DFT results

Sc4PtCdAlGa (R3m), on the lattice of Sc4PtZnAlGa by GGA-PBEsol => calculated VBM–CBM gap 0.00 eV
monoclinic C₂HgN₂Te₂ (C2/m) by HSE06+D3 => calculated VBM–CBM gap 2.05 eV
cubic ordered Mg₀.₅Zn₀.₅Pd (Pm3̄m) by DFT-LDA => calculated VBM–CBM gap 0.00 eV
hexagonal xenon (P6₃/mmc), pressurized to 4.5 GPa by HSE06+D3 => calculated VBM–CBM gap 7.73 eV; vs measured: Xe (solid, Fm-3m) at ambient pressure: band gap 9.28 eV (exciton absorption spectrum)
hexagonal CaSb (P6₃/mmc), +3% (0001) biaxial strain by WC => calculated VBM–CBM gap 0.00 eV
orthorhombic dicobalt germanide (Pnma), +1.6% uniaxial strain parallel to [010] by r²SCAN => calculated VBM–CBM gap 0.00 eV; vs measured: unstrained Co2Ge (hexagonal, P63/mmc): band gap 0 eV (metallic, no gap)
beta-quartz silica by rSCAN => calculated VBM–CBM gap 6.19 eV; vs measured: SiO2 (phase not stated): band gap 9.0 eV (indirect)
monoclinic Sr₃WSe₆ (C2/m) by HSE => calculated VBM–CBM gap 0.47 eV